Computed values

Compound & Space group & System & Functional & Result \\
\hline
ordered TaAs$_{0.5}$P$_{0.5}$(11$\bar{2}$0) slab & P$\bar{6}$m2, #187 & 5.0 Å thick film & r2SCAN meta-GGA & electronic density of states near the Fermi level (within about 0.2 eV) 0.492 states/eV per atom \\
lithium tetrathiophosphate(100) slab & I$\bar{4}$2m, #121 & 13.9 Å thick film & PBE0@PBE & calculated VBM–CBM gap 4.0 eV \\
Hf2Zr3N5 & Immm & (010) surface, 4.5 Å film & DFT (PBEsol) & electronic density of states near the Fermi level (within about 0.2 eV) 0.479 states/eV per atom \\
TiVO$_4$ & P$\bar{4}$2$_1$m, #113 & - & MACE-MPA-0 (machine-learned potential) & softest optical mode frequency at q = 0 (negative if unstable) 18.40 cm^-1 \\